Formula; Symmetry; Case; Functional; Remark; Result
reaction Ru(chd)(CO)3* → Ru(cyclo[CH2CHCHCHCHCH])(CO)3* + H* on Al-terminated RuAl(100) precovered with 4.3 C2H5 per nm²; -; 1.61 nm² cell, chd: 1,3-cyclohexadiene; harmonic transition-state theory on rev-vdW-DF2; "this method missed its lab check on clean surfaces' barriers; the barrier may be too high, as the path starts above the reactants' lowest state; no saddle was found on the path; may be too fast, as any rise to the separated fragments isn't counted"; "log10 of the forward rate constant in s⁻¹ (200 °C) -8.9; log10 of the forward rate constant in s⁻¹ (300 °C) -5.2; log10 of the forward rate constant in s⁻¹ (400 °C) -2.6; log10 of the reaction probability per collision from the gas (300 °C, if the layer doesn't block it) -18.1"
Ga₂O₃ in the amorphous phase; -; "Ga atom (bonded to 4 O; 3.67 Å from the defect) at an O vacancy with one H 2.4 Å away (charge -1; as H on metal; the missing O was bonded to 4 Ga; the metals nearest to the vacant site are Ga at 1.2 Å, Ga at 1.5 Å, Ga at 3.2 Å, Ga at 3.4 Å and Ga at 3.4 Å)"; r2SCAN meta-GGA; "such values missed their lab check; a learned potential made the glass; metals trap two of the electrons"; "quadrupole coupling C_Q of ⁷¹Ga 15.1 MHz; field-gradient asymmetry η 0.76"
InGaZnO₄:B (R3m, 11.1% substitution on the Ga site, [B] = 1.4×10²¹ cm⁻³); -; crystal with separate Ga and Zn layers, neutral dopants in a periodic supercell, undoped r2SCAN lattice parameters, Cs site symmetry, without SOC; r2SCAN meta-GGA; "not checked against measurements; another form is close in energy, and other methods may prefer it; the valence band edge is ill-defined"; "shift on doping of the lowest level into which the valence band edge splits -0.230 eV; spectral weight of the lowest level into which the valence band edge splits 43 %; shift on doping of the second-lowest level into which the valence band edge splits 0.245 eV; spectral weight of the second-lowest level into which the valence band edge splits 21 %; shift on doping of the third-lowest level into which the valence band edge splits 0.287 eV; spectral weight of the third-lowest level into which the valence band edge splits 18 %"
Al(C2H5)2Cp adsorbed on Al/Cu-terminated η2-CuAl(001) (axes b < c < a); -; -; RPBE//rev-vdW-DF2; "the same calculation in rev-vdW-DF2 missed its lab check; an adsorbate's ring lies on the surface, and has nearly left its metal"; "formation energy (against Al(C2H5)2Cp(g)) 0.14 eV; formation energy (against Al(s), CH4(g) and H2(g)) 9.88 eV"
La- and V-codoped o-HfO₂ (Pca2₁), La at 3.12% and V at 3.12% of the cation sublattice; -; cell and ions relaxed to zero stress, single Hf₃₀LaVO₆₄ SQS cell; r2SCAN+rVV10; -; "effective coordination number of La 6.8; mean bond length of La 2.359 Å; effective coordination number of Hf 6.6; mean bond length of Hf 2.128 Å; effective coordination number of V 4.8; mean bond length of V 1.855 Å"
F-terminated wurtzite ZnO(101̄0) with 11.9 F/nm²; -; ligand transfer F* + SnCl2 → Cl* + SnFCl, which hands Cl to a top Zn atom (originally bonded to 4 F and 1 O), 1.34 nm^2 surface supercell; r2SCAN+rVV10; the surface is metastable, as it has a lower form; "zero-point correction to the adsorption energy before reaction 0.02 eV; zero-point correction to the reaction energy (from the separated reactants to the separated products) 0.00 eV"
La₂Si₂O₇ glass; -; one H2O molecule, bottleneck geometry for a single cell: centre to nearest atom of the empty glass 1.57 Å, shortest guest–glass separation H···O 1.39 Å; transition-state theory on r2SCAN+rVV10; "not checked against measurements; a learned potential made the glass; bonds of the glass change; for the intact gas, which may also react with the glass; what the saddle joins is unconfirmed; the barrier is only a lower bound for its path; a lower path may be missing; uncertain by an order of magnitude or more; a real film may be far more permeable"; "log10 of the permeability in mol/(m s Pa) (that cell's, dilute gas, 200 °C) -24.2; log10 of the permeability in mol/(m s Pa) (that cell's, dilute gas, 400 °C) -21.8; log10 of the permeability in mol/(m s Pa) (that cell's, dilute gas, 900 °C) -19.2"
monolayer SnSSe on monolayer SnS₂, S-Sn-Se from the bottom, in AbC BcA stacking; -; stacking listed bottom to top, anions in uppercase, layers strained to a common in-plane lattice constant; HSE06 on r2SCAN+rVV10 geometries; not checked against measurements; "valence band maximum relative to the vacuum above (at Γ) -6.450 eV; share of the valence band maximum on layer 1 from the bottom 0.00 %; share of the valence band maximum on layer 2 from the bottom 100 %; conduction band minimum relative to the vacuum above (at M) -4.945 eV; share of the conduction band minimum on layer 1 from the bottom 34 %; share of the conduction band minimum on layer 2 from the bottom 66 %"
CuAu-I ordered InGaAs2; P-4m2; S migration by the interstitial mechanism, an ordered alloy, path: the lowest for long-range travel within one plane, charge 0; DFT (PBEsol); "a rival form or path lies close; not checked against measurements"; "lowest principal value of the saddle's elastic dipole less the ground state's orientation average (positive if it expands the crystal) -5.7 eV; middle principal value of the saddle's elastic dipole less the ground state's orientation average (positive if it expands the crystal) -0.8 eV; highest principal value of the saddle's elastic dipole less the ground state's orientation average (positive if it expands the crystal) 7.6 eV"
an O vacancy with added Cl near the interface of amorphous HfO2 on amorphous SiO2; -; 2.7 Å into the amorphous HfO2 from interface 1; HSE06 hybrid DFT; one site in one model; "net spin moment (charge state -3) 0.00 μB; length of the Cl atom's shortest bond, to Hf (charge state -3) 2.538 Å; intrinsic atomic orbital (IAO) charge of the Cl atom (charge state -3) -0.24 e"
adsorbate-free Ir(111); -; "band of the bend of CH bonded to two C and Ir (mixed with the C-C stretch of CH bonded to two C and Ir; the 2nd highest in wavenumber of 5 such; 2 modes per cell) at the reacting site before the step C5H5* + H* → CpH (earlier: CpH dissociates at a bond to H), supercell cross-section 1.0 nm²"; r2SCAN+rVV10; -; share of the named motion in the band 76 %
Si(100)-(2×1):H with one H per dimer atom; -; etch step (*Si)2(*SiH)Si• + FNO(g) → (*Si)2(*SiH)SiF + NO(g) (the dangling bond taking F from FNO), supercell cross-section 1.18 nm²; HSE06-D3(BJ)//r2SCAN+rVV10; "this method missed its lab check on barriers; no saddle was found; other bonds change too; semilocal DFT tends to lower or remove radicals' barriers"; overall barrier (largest rise from any state to a later one, desorption included) 1.46 eV